1. Ga4TeSe3 [Cm], +1.6% uniaxial strain along [010]: rev-vdW-DF2 hole mass (harmonic mean over directions) 0.150 m_e, energy relative to the unstrained cell 1.440 meV/atom, uniaxial stress, positive in tension 1.131 GPa
2. Cd3MgS2Te2 [Pmm2]: r2SCAN hole mass (harmonic mean over directions) 0.343 m_e
3. MgCd2ZnTe4 [R3m], R3m order with 30% unlike pairs: GAM hole mass (harmonic mean over directions) 0.287 m_e
4. Mg3ZnAl2P2N8 [P1]: PBEsol (remark: doubtful) hole mass (harmonic mean over directions) 1.325 m_e
5. KPbCoH6 [Cm]: HSE06 (remark: doubtful) hole mass (harmonic mean over directions) 1.184 m_e
6. BeCd6S7 [R3]: optPBE-vdW hole mass (harmonic mean over directions) 0.355 m_e
7. K2Mg2SbBi [P4mm]: PBEsol hole mass (harmonic mean over directions) 0.482 m_e, shear modulus (Hill average) 14.52 GPa, Young's modulus (Hill average) 36.08 GPa, elastic constant C11 54.01 GPa, elastic constant C12 7.21 GPa
8. BaRhSbO6 [P-31c]: r2SCAN hole mass (harmonic mean over directions) 2.433 m_e, largest spin moment on one atom 1.093 μB
9. C2H8IN [C2/m]: vdW-DF (remark: doubtful) hole mass (harmonic mean over directions) 5.518 m_e
10. Cs2ThI6 [Fm-3m]: PBEsol (remark: doubtful) hole mass (harmonic mean over directions) 0.950 m_e
11. TlVF8 [Amm2], +2% uniaxial strain along [001]: WC hole mass (harmonic mean over directions) 1.044 m_e
12. Bi2YS4Cl [C2/m], with the lattice vectors of Bi2InS4Cl: PBEsol hole mass (harmonic mean over directions) 0.664 m_e, shear modulus (Hill average) 33.52 GPa, Young's modulus (Hill average) 85.63 GPa, Poisson's ratio (Hill average) 0.277, longitudinal speed of sound in a polycrystal 4.205 km/s
13. cadmium hafnate [R-3]: LDA (remark: doubtful) hole mass (harmonic mean over directions) 1.255 m_e
14. Fr3HI2 [P-3m1]: r2SCAN (remark: doubtful) hole mass (harmonic mean over directions) 8.231 m_e
15. Y4Ti3O12 [R-3]: TM hole mass (harmonic mean over directions) 1.017 m_e
16. tin(II) sulfide [P21/m], under biaxial strain of +2% in the (001) plane, other dimensions fixed: r2SCAN+rVV10 hole mass (harmonic mean over directions) 0.208 m_e, energy relative to the unstrained cell 5.087 meV/atom, mean in-plane stress, positive in tension 1.639 GPa; vs experiment: unstrained SnS (orthorhombic, Pnma): hole mass 0.95 m_e (density-of-states)
17. MgTiCl6 [P-3]: mBEEF (remark: doubtful) hole mass (harmonic mean over directions) 3.733 m_e
18. B6P3AsSb2 [P3m1]: LMBJ hole mass (harmonic mean over directions) 0.314 m_e
19. ZrSSe [P63mc], with the lattice vectors of SnSSe: rev-vdW-DF2 hole mass (harmonic mean over directions) 0.683 m_e, shear modulus (Hill average) 21.21 GPa, Young's modulus (Hill average) 52.65 GPa, elastic constant C11 109.4 GPa, elastic constant C12 21.28 GPa
20. W3CrO12 [Cm], at 5 GPa: r2SCAN (remark: doubtful) hole mass (harmonic mean over directions) 1.601 m_e
21. ScBiS3 [R3c], -1% isotropic strain within the (0001) plane: r2SCAN+rVV10 hole mass (harmonic mean over directions) 0.969 m_e
22. B1 rubidium fluoride, [001] axis strained uniaxially by +2%: r2SCAN (remark: doubtful) hole mass (harmonic mean over directions) 2.804 m_e
23. C9H5N [P-1], pressure: 2 GPa: r2SCAN+rVV10 hole mass (harmonic mean over directions) 2.785 m_e
24. Sc2GeO5 [C2/c], [010] axis strained uniaxially by -2%: WC hole mass (harmonic mean over directions) 2.886 m_e
25. C14H26NiO6 [P-1]: HSE06 (remark: doubtful) hole mass (harmonic mean over directions) 4.694 m_e
26. NiAs-type magnesium telluride [P63/mmc], +1.5% isotropic strain within the (0001) plane: r2SCAN hole mass (harmonic mean over directions) 0.330 m_e, energy relative to the unstrained cell 3.924 meV/atom, mean in-plane stress, positive in tension 1.567 GPa
27. C8H18N2Te4 [C2/m], pressure: 0.5 GPa: rev-vdW-DF2 hole mass (harmonic mean over directions) 2.331 m_e
28. K2CdCl2Br2 [I4/mmm]: SCAN (remark: doubtful) hole mass (harmonic mean over directions) 1.673 m_e
29. Sr2Ca2Sb2Se [I4/mmm]: TASK hole mass (harmonic mean over directions) 0.485 m_e
30. C16H11ClO [P1]: r2SCAN+D3(BJ) hole mass (harmonic mean over directions) 2.604 m_e
31. TlBr2I [P63/mmc]: MVS hole mass (harmonic mean over directions) 1.665 m_e
32. C6H2B2Cl2O4 [P-1], pressure: 2 GPa: LDA (remark: doubtful) hole mass (harmonic mean over directions) 1.266 m_e